Computed values

compound & symmetry & case & functional & remark & result \\
\hline
CdSn7O8 & Pmm2 & sheet, 1 layer & rVV10 & doubtful & electron affinity χ 3.80 eV \\
WMoAl2 & P4mm & - & mBEEF & doubtful: it includes the strain energy of another functional's geometry & formation energy from the elements -0.20 eV per atom \\
Ga2AgLiS4 & I-42m & Ge_{Ga} defect, 1/8 substitution & hybrid DFT (HSE06) & - & calculated maximum bandgap in the neighbourhood of the Fermi energy 1.187 eV; calculated energy gap between occupied and unoccupied states 0.000 eV \\
Pd3In & P63/mmc & (10-10) surface, 9.8 Å film & rVV10 & doubtful & mean density of states in a window of roughly ±0.2 eV centred on EF 0.761 states/eV per atom \\
Pb2Ca2SbBiS & I4mm & - & DFT (LDA) & - & cell volume per atom 30.0 Å3/atom \\
HfTiMoCo & F-43m & (110) surface, 4.4 Å film & hybrid DFT (HSE06) & doubtful: it includes the strain energy of another functional's geometry & γ_surf 2.38 J/m^2 \\
Ti5GaSb2 & I4/mcm & (101) surface, 6.9 Å film & DFT (PBEsol) & - & work function φ 3.80 eV \\
chalcopyrite ZnGeN2(110) surface & - & film 6.4 angstroms in thickness & hybrid DFT (HSE06) & - & IP 6.51 eV \\